Na2CrO2 (space group P-3m1); DFT-r2SCAN; formation energy: -1.73 eV per atom
Ba6HfTe4S6(11-20) (space group P-3); r2SCAN+rVV10; surface energy: 0.50 J/m²
CaSn(OH)2S2 (space group P-3m1); HSE06 with spin-orbit coupling where it matters, at 300 K; density-of-states mass of the electrons in HSE06: 2.61 mₑ
NaCl-type SnTe(111); r2SCAN+rVV10; surface energy: 0.39 J/m²